DFT results

Q: What does r²SCAN give for hexagonal SrRh3Sn2 (P6mm)?
A: The volumetric mass density is 8.589 g/cm3, the mean nearest-neighbour (NN) spacing is 2.746 angstrom, the cell parameter a is 5.931 angstrom, the unit-cell parameter c is 4.022 angstrom and the avg. NN distance at the Sr site (6 neighbors) is 3.311 angstrom.

Task: estimate the RPA@PBEsol result for cubic MnFePtAl (F-43m) (remark: doubtful: it includes the strain energy of another functional's geometry).
Answer: ΔHf -0.5 eV/atom

Task: estimate the r2SCAN+D3(BJ) result for 1T-HfS2 (P-3m1) (remark: doubtful: two programs disagree under rVV10).
Answer: directionally averaged lattice thermal conductivity κL at room temperature 13.05 W/m-K, lattice thermal conductivity perpendicular to the c axis at room temperature 18.18 W/m-K, κL,c(300 K) 2.794 W/m-K and isotopically pure lattice thermal conductivity κ_pure at room temperature, averaged over x, y and z 13.15 W/m-K

Task: estimate the GGA-PBEsol result for triclinic AgZn3InS5 (P1) (P = 1 GPa).
Answer: average volume per atom 21 Å^3/atom